Computed values

- Sn3CuTi5 (space group P6_3/mcm): DFT-r2SCAN mean Bader basin volume V_Bader of Ti 12.2 Å^3, mean Bader basin volume V_Bader of Cu 17.3 Å^3, mean Bader basin volume V_Bader of Sn 27.5 Å^3
- CoTbSi (space group P4/nmm): DFT-r2SCAN formation enthalpy -0.72 eV/atom
- C20H14F4O4 (space group P-1): r2SCAN+rVV10 electron occupation of the 2p subshell per carbon atom 2.6, centroid of the occupied C 2p PDOS (E_VBM = 0) -4.79 eV, electron occupation of the 1s subshell per hydrogen atom 0.7, centroid of the occupied H 1s PDOS (E_VBM = 0) -5.52 eV, electron occupation of the 2p subshell per oxygen atom 4.4, centroid of the occupied O 2p PDOS (E_VBM = 0) -3.73 eV
- PbZrB2O6 (space group R-3c): DFT-r2SCAN m*_DOS (electrons) 5.5 mₑ, effective density of states in the conduction band at 300 K 3.3e+20 per cm³, CB1–CB2 separation 0.00 eV, hole effective mass 3.2 mₑ, valence-band density-of-states effective mass 7.7 mₑ, effective density of states in the valence band at 300 K 5.4e+20 per cm³
- CaNa4P6O18 (space group C2/c): DFT-HSE06 computed direct band gap 7.36 eV, computed band gap including spin-orbit coupling 7.36 eV
- YZr2Rh3 (space group P4/mmm): DFT-r2SCAN interband contribution to ε2 at 0.5 eV 50, interband contribution to ε2 at 0.75 eV 31, interband contribution to ε2 at 1 eV 25, interband contribution to ε2 at 1.25 eV 20, interband contribution to ε2 at 1.5 eV 18, interband contribution to ε2 at 2 eV 12
- UPaSrS6 (space group P-31c): r2SCAN+rVV10 net magnetic moment μ 0.11 μB per atom
- demicheleite-(Cl) (bismuth thiochloride) (space group Pnma): r2SCAN + SOC spin-splitting energy ΔE (VB) 0.00 meV, VB spin-splitting coefficient α 0.00 eV Å, conduction band spin-splitting energy 0.00 meV, spin-splitting coefficient α for conduction electrons 0.00 eV Å
- InZn2MgSr (space group Imm2): DFT-r2SCAN nearest-neighbour Mg–Zn distance 2.70 Å, minimum Zn–Zn interatomic distance 2.73 Å, nearest-neighbour Zn–In distance 2.75 Å, nearest-neighbour Sr–Zn distance 3.33 Å
- CsPbB3F12 (space group Cm): DFT-r2SCAN valence-band separation Ev1 − Ev2 0.24 eV
- GaIn2Au4Ba2 (space group I4/mmm): DFT-r2SCAN real permittivity ε′ at 633 nm -8.2, Im(ε) at 633 nm 11
- Pt6SrB4 (space group P-3m1): DFT-r2SCAN real permittivity ε′ at 633 nm -2.6, Im(ε) at 633 nm 19
- Cu2YCaSi2 (space group P-3m1): DFT-r2SCAN reflectance (λ = 450 nm) 42 %, reflectance (λ = 550 nm) 58 %, reflectance (λ = 633 nm) 65 %, reflectance (λ = 650 nm) 65 %
- Co6FeSi3 (space group P2_1/m): DFT-r2SCAN bulk resistivity times mean free path along the axis where the product is largest 25.6 ×10⁻¹⁶ Ω m², spin polarization of the current 99 %
- carbon dioxide (space group P4_2/mnm): r2SCAN+rVV10 nearest-neighbour C–O distance 1.16 Å
- In3Pt2NiSc3 (space group P-62m): DFT-r2SCAN elastic shear modulus 45.0 GPa, modulus of elasticity 120 GPa, Poisson ratio (ν) 0.33, volumetric mass density 9.19 g/cc, hydrostatic bulk modulus 115 GPa, elastic anisotropy index Aᵁ 0.74
- MgIr4B4 (space group P42/nmc): DFT-r2SCAN computed band gap including spin-orbit coupling 0.00 eV
- NiMnFeSe3 (space group P21/m): DFT-HSE06 computed band gap Eg 0.00 eV
- Bi2NdRb3S6 (space group C2/m): r2SCAN+rVV10 zz component of the Bi electric-field-gradient tensor in its principal axis system -0.97 ×10²¹ V/m², asymmetry parameter η of the Bi EFG tensor 0.08, unsigned quadrupole coupling constant (QCC) of Bi 9.95 MHz, max. NQR freq. (Bi) 1.66 MHz
- C16H12CdN6S4 (space group P2_1/c): DFT-HSE06 computed band gap Eg 2.10 eV
- Hf2(PO4)2(SO4) (space group Cc): r2SCAN shifted to the HSE06 gap 589 nm refractive index along an indicatrix axis inclined at 51° to a 1.63, n (E ∥ b, λ = 589 nm) 1.64, refractive index (589 nm, 16° from c) 1.64
- TiGaBa2Se5 (space group Cmc2_1): r2SCAN+rVV10 electron band mass 0.37 mₑ
- RbLiRhF6 (space group P312): DFT-r2SCAN net magnetic moment μ 0.11 μB per atom
- Al3Ir2La (space group C2/m): DFT-r2SCAN intraband plasma frequency 3.43 eV, root mean square (RMS) electron velocity on the Fermi surface 4.29 ×10⁵ m/s, interconnect figure of merit ρλ 19.4 ×10⁻¹⁶ Ω m², smallest principal plasma frequency 1.98 eV, max. plasma freq. 5.12 eV, ρ0λ along the best axis 9.33 ×10⁻¹⁶ Ω m²
- Ni3MnCa2As4 (space group P-4m2): DFT-r2SCAN incompressibility 96 GPa
- SnRh3H (space group Pm-3m): DFT-r2SCAN electron occupation of the 4d subshell per rhodium atom 8.3, mean energy of the filled rhodium 4d states measured from the Fermi level -2.49 eV, electron occupation of the 5s subshell per tin atom 1.3, mean energy of the filled tin 5s states measured from the Fermi level -7.97 eV, electron occupation of the 5p subshell per tin atom 2.5, mean energy of the filled tin 5p states measured from the Fermi level -4.19 eV
- C4H6BCrF5N2 (space group C2/c): r2SCAN+rVV10 nearest-neighbour C–H distance 1.09 Å, nearest-neighbour C–N distance 1.15 Å, nearest-neighbour B–F distance 1.39 Å, nearest-neighbour Cr–F distance 1.95 Å
- Hf3GeN2 (space group P6_3/mmc): DFT-HSE06 computed band gap Eg 0.00 eV
- CoLa2Sb4 (space group P-4m2): r2SCAN+rVV10 intraband plasma frequency 3.63 eV, root mean square (RMS) electron velocity on the Fermi surface 5.78 ×10⁵ m/s, interconnect figure of merit ρλ 24.2 ×10⁻¹⁶ Ω m², smallest principal plasma frequency 0.92 eV, max. plasma freq. 4.40 eV, ρ0λ along the best axis 16.6 ×10⁻¹⁶ Ω m²
- Ga6Ti5Sc (space group C2/m): DFT-r2SCAN electron occupation of the 4p subshell per gallium atom 2.4, mean energy of the filled gallium 4p states measured from the Fermi level -3.18 eV
- AlMnBa2Te5 (space group Cmc2_1): r2SCAN+rVV10 zz component of the Mn electric-field-gradient tensor in its principal axis system 1.97 ×10²¹ V/m², asymmetry parameter η of the Mn EFG tensor 0.78, unsigned quadrupole coupling constant (QCC) of Mn 15.7 MHz, max. NQR freq. (Mn) 4.32 MHz, zz component of the Al electric-field-gradient tensor in its principal axis system 1.08 ×10²¹ V/m², asymmetry parameter η of the Al EFG tensor 0.69
- AgNi3La6 (space group P2_1/m): DFT-r2SCAN zz component of the Ag electric-field-gradient tensor in its principal axis system 2.50 ×10²¹ V/m², asymmetry parameter η of the Ag EFG tensor 0.14